Compound	Space group	System	Method	Sn IS vs. CaSnO3 or SnO2 [mm/s]	Mössbauer quadrupole splitting of tin [mm/s]	zz component of the Sn electric-field-gradient tensor in its principal axis system [×10²¹ V/m²]	EFG asymmetry (Sn)
CrSnTaO6	P-31c, trigonal	tin-119 Mössbauer spectra	r²SCAN	0.13	-0.40	4.80	0.00
Fe3SnGe	R-3m, rhombohedral	tin-119 Mössbauer spectra	r²SCAN	1.78	1.56	-18.9	0.00